Calculated properties

Sr2PdAg in Fm-3m, #225, (110) slab, 10.6 Å film by HISS => work function 2.43 eV
MgZr2Ti in P4/mmm, #123, (110) slab, 4.3 Å film by r2SCAN => work function 3.55 eV
Pd8SbTe2, film with its surfaces parallel to the (100) planes, about 7 Å thick (on the ordered crystal's own axes), with S for the outermost Te by r2SCAN => work function 4.80 eV
Ni5Ga2Sb in I4/mmm, (100) surface, 7.5 Å film by r2SCAN => work function 4.61 eV
Ti4C2AsP in P-6m2, (11-20) surface, 4.7 Å film by r2SCAN+SOC => work function 4.09 eV
Cs2ZnSi in Cmcm, (010) surface, 19.4 Å film by PBEsol => work function 2.09 eV
Ba2Cd in I4/mmm, #139, (110) slab, 17.8 Å film by HISS => work function 2.53 eV
HfPdSi in P-62m, (10-10) surface, 13.2 Å film by r2SCAN => work function 4.24 eV
SrSc4Ni5 in P4/mmm, (110) surface, 9.0 Å film by PBEsol => work function 3.14 eV
Fe3Ni4Ga in I4/mmm, #139, (100) slab, 7.1 Å film by r2SCAN => work function 4.63 eV
EuCdSn in P6_3mc, #186, (10-10) slab, 4.2 Å film by LDA+U+SOC => work function 3.97 eV
MoRu2Ni2 in I4mm, #107, (110) slab, 7.4 Å film by PBEsol => work function 4.86 eV
CoIn2, film with its surfaces parallel to the (101) planes, about 8 Å thick by vdW-DF2 => work function 4.25 eV
BiSb3SeTe5, Mg replacing Sb (site 2 of 3) in a sheet, 1 in 6 by revTPSS (remark: doubtful) => work function 5.26 eV
Ir2RhCo3 in P3m1, #156, (11-20) slab, 5.3 Å film by HSE06 (remark: doubtful) => work function 4.66 eV
Ta2Au in Fmmm, #69, (100) slab, 9.1 Å film by HSEsol => work function 3.98 eV